Calculated properties

Within LAK on r²SCAN geometries, bulk AlN (P63mc) in which oxygen occupies 6.25% of the nitrogen positions (impurity density 3.0×10²¹ cm⁻³) (without spin-orbit coupling, periodic arrangement of neutral dopant atoms, undoped bulk r2SCAN cell dimensions) (remark: not checked against measurements) is found to have a conduction band edge shift ΔEc on doping (lowest split level) of -0.770 eV, a spectral weight of the lowest sublevel of the split CBM of 70 %, a dopant-induced shift of the second-lowest CBM sublevel of 0.500 eV and a spectral weight of the second-lowest level of the split conduction band edge of 26 %. Within DFT (r2SCAN), Nb on W's site in WN (space group Pm-3m) (remark: not checked against measurements) is found to have a heat of solution of niobium (references: bulk Nb and bulk W) of -0.90 eV. Within r²SCAN+rVV10, the reaction Si-O + H2 → Si-H + H-O of one molecule with one Si-O bond in Si₃₀B₈O₇₂ model of borosilicate glass with four B for every 15 Si (one bond chosen as representative, 1.62 Å long, coordination 4 O at the attacked Si and 2 Si at the leaving O, angle at that O 136°) (remark: not checked against measurements; the glass is a bond-switching model) is found to have a ΔE(free molecule + empty glass → pre-reaction complex) of 0.07 eV. Within rev-vdW-DF2, decomposition of AlH₃(N(CH₃)₃)* to AlH₃* + N(CH₃)₃* on Mo(110) with a preadsorbed Cl layer of 8.0 nm⁻² (in-plane cell area 1.12 nm²) (remark: this method missed its lab check on clean surfaces' barriers; the barrier may be too high, as the path starts above the reactants' lowest state; the layer rearranges into a higher form than its reference, and a lower one may exist; the clean surface was searched harder than the layer; only an estimate, as no saddle converged) is found to have an ETS(covered) − ETS(clean), both relative to the gas phase of 2.48 eV. Within rev-vdW-DF2//r²SCAN+rVV10, the etch step *NH + HCl(g) → Cl (held as an anion, near the surface but with no covalent bond to it) + *NH-H (HCl splitting its H-Cl bond) on (OH + H)/AlN(101̄0) (1 OH per top Al site, 1 H per top N site) (simulation cell of 0.93 nm²) (remark: not checked against measurements; other bonds change too; the surface is metastable, as it has a lower form) is found to have a product energy relative to the separated reactants of -0.72 eV. hexagonal TiSi₂ (space group P6₂22, hexagonal) (C40, [1̄21̄0](0001) shear, all other σij = 0) was studied in DFT (PBEsol), where its shear component of the Cauchy stress at an imposed shear strain of 21% equals 14.1 GPa and its shear component of the Cauchy stress at an imposed shear strain of 24.5% equals 16.2 GPa. Interstitial Ti (Tiᵢ) diffusion in tetragonal IrO₂ (space group P4₂/mnm, tetragonal) was studied in RPBE on r²SCAN geometries (remark: not checked against measurements; a structure wasn't relaxed in its final electronic state), where its migration energy along [001] equals 0.03 eV, its activation energy for migration in three dimensions equals 1.29 eV and its solution energy at the highest saddle point, relative to bulk Ti equals -1.46 eV. an extra Ni atom in amorphous As2Se3 (charge +2, mean over cells' lowest sites) was studied in DFT (r2SCAN) (remark: this method missed its lab check; a learned potential made the glass; the guest binds to a flaw of the glass in some cells), where its nearest-neighbour distance from Ni equals 2.33 Å.